We ran r2SCAN with independent particles and G0W0's gap, at 589 nm on cassiterite (SnO2) (at the r²SCAN equilibrium geometry) and found that its refractive index is 1.94 and its birefringence is 0.0747. In experiments on it, the refractive index is 1.997 (tetragonal, 293 K) and the size of the birefringence is 0.1 (cassiterite, single crystal, at 589 nm).